GGA-PBE gives tetragonal HfGeO4 in I-4m2 a B0 of 176 GPa. In the lab, HfGeO4 (I41/a) shows a bulk modulus of 242 GPa.